First-principles data

When a free-standing (110) film of 6 cation layers cut from rutile (P42/mnm) TiO2 (2×1 cell, bare, doped with 1 Ta for Ti and 1 N for O per 38 Å² cell, dopants in the outermost cation layer) is calculated with r²SCAN+rVV10 (remark: not checked against measurements), the shortest Ta–N distance is 4.19 angstrom and the mean change in the vectors of bonds distant from the dopant sites is 0.01 angstrom.
We ran r²SCAN+rVV10 on a free-standing (-111) film of 6 cation layers cut from monoclinic (P21/c) Hf0.5Zr0.5O2 (Hf and Zr in alternate planes, bare, doped with 1 Ta for Hf and 1 N for O per 44 Å² cell, dopants in the outermost cation layer) (remark: not checked against measurements) and found that its shortest Ta–N distance is 1.91 angstrom and its mean change in the vectors of bonds distant from the dopant sites is 0.00 angstrom.